First-principles data

| formula | symmetry | system | method | remark | net spin on all the B atoms [electrons] | net spin on all the H atoms [electrons] | net spin on all the Mg atoms [electrons] | net spin on all the N atoms [electrons] |
|---|---|---|---|---|---|---|---|---|
| h-BN | P63/mmc | Mg on B's site next to interstitial H, at the measured lattice, charge -1, spin 1/2, about Cs symmetry | DD-PBE0 on HSE06 geometries | this charge is never the stable one | 0.60 | 0.00 | 0.18 | 0.21 |